First-principles data

Compound, Symmetry, Theory, Result
Nb3Cr2In, P-1, r2SCAN meta-GGA, density 8.02 g/cm³; energy above competing phases 121 meV/atom; cohesive energy 4.71 eV/atom; states at Fermi level 0.62 per eV per atom
Be13C5N2, P4/mmm, AFQMC on cohesion (with the RPA's size correction), cohesive energy by AFQMC 5.10 eV per atom; share of the cohesive energy that comes from correlation 26 %